Calculated properties

clean AlN(10-10) surface after uptake of 4.3 Cl atoms/nm², cell area 0.93 nm² by RPBE//r2SCAN+rVV10 (remark: a rebuilt layer, which a real surface needn't reach) -> change in the vacuum level from the unmodified surface, with potentials aligned deep in the slab 1.64 eV
fluorinated α-Al2O3(0001) surface bearing 15.3 bridging F/nm², after 2.9 O/nm² were each substituted by 2 F, cell area 1.37 nm² by RPBE//r2SCAN+rVV10 (remark: a rebuilt layer, which a real surface needn't reach) -> change in the vacuum level from the unmodified surface, with potentials aligned deep in the slab 1.01 eV
anatase TiO2(101) with 3.4 HF per nm² adsorbed on the clean surface, cell area 1.16 nm² by HSE06//r2SCAN+rVV10 (remark: a rebuilt layer, which a real surface needn't reach) -> change in the vacuum level from the unmodified surface, with potentials aligned deep in the slab 0.21 eV
β-Si3N4(10-10) slab, initially clean, following replacement of nitrogen by fluorine (2.3 N nm⁻², 3 F for each), cell area 1.32 nm² by HSE06//r2SCAN+rVV10 (remark: a rebuilt layer, which a real surface needn't reach) -> change in the vacuum level from the unmodified surface, with potentials aligned deep in the slab 0.95 eV
a rearranged form of bare β-Ga2O3(010), after adsorbing 7.3 HF per nm², 1.37 nm² cell by RPBE//r2SCAN+rVV10 (remark: a rebuilt layer, which a real surface needn't reach) -> change in the vacuum level from the unmodified surface, with potentials aligned deep in the slab 0.21 eV
HCl/hydroxylated m-HfO2(001), θ(HCl) = 7.6 nm⁻², bridging OH before adsorption 7.6 nm⁻², cell area 1.05 nm² by HSE06//r2SCAN+rVV10 -> change in the vacuum level from the unmodified surface, with potentials aligned deep in the slab 1.34 eV
initially clean, siloxane-terminated α-quartz SiO2(0001) surface after adsorption of 3.5 HF molecules per nm², cell area 1.44 nm² by r2SCAN+rVV10 (remark: a rebuilt layer, which a real surface needn't reach) -> change in the vacuum level from the unmodified surface, with potentials aligned deep in the slab -0.36 eV
initially adsorbate-free monoclinic ZrO2(-111) after uptake of 1.5 HCl per nm², cell area 1.33 nm² by r2SCAN+rVV10 -> change in the vacuum level from the unmodified surface, with potentials aligned deep in the slab 0.14 eV
(2×1)-reconstructed Si(100) carrying one H on every dimer atom and 0.8 adsorbed HCl/nm², cell area 1.18 nm² by r2SCAN+rVV10 (remark: a rebuilt layer, which a real surface needn't reach; this method missed its lab check on level shifts) -> change in the vacuum level from the unmodified surface, with potentials aligned deep in the slab 0.21 eV
(111)-oriented bixbyite In2O3 hydroxylated to 3.4 bridging OH per nm² and then covered with 1.1 adsorbed HF per nm², cell area 1.78 nm² by RPBE//r2SCAN+rVV10 (remark: a rebuilt layer, which a real surface needn't reach) -> change in the vacuum level from the unmodified surface, with potentials aligned deep in the slab 0.60 eV
germanium (100) surface, initially bare with p(2×2) buckled dimers, with 3.1 × 10¹⁴ Cl atoms/cm² adsorbed, cell area 1.28 nm² by RPBE//r2SCAN+rVV10 (remark: r2SCAN+rVV10 missed its lab check on level shifts) -> change in the vacuum level from the unmodified surface, with potentials aligned deep in the slab 0.91 eV
initially bare amorphous InGaZnO4 surface at an adsorbed HCl coverage of 0.9 nm⁻², cell area 1.16 nm² by RPBE//r2SCAN+rVV10 (remark: one patch of a glass that a learned potential made) -> change in the vacuum level from the unmodified surface, with potentials aligned deep in the slab -0.08 eV
(10-10)-oriented wurtzite ZnO with 4.5 HBr/nm² adsorbed on a previously adsorbate-free surface, cell area 1.34 nm² by RPBE//r2SCAN+rVV10 -> change in the vacuum level from the unmodified surface, with potentials aligned deep in the slab 1.07 eV
1L-MoS2 after adsorption of 11.5 Cl/nm², cell area 1.40 nm² by r2SCAN+rVV10 (remark: a rebuilt layer, which a real surface needn't reach) -> change in the vacuum level from the unmodified surface, with potentials aligned deep in the slab 0.99 eV